First-principles data

We ran r2SCAN meta-GGA on Cd2InFe3 (P4/mmm) and found that its net magnetization is 1.4 μB/atom.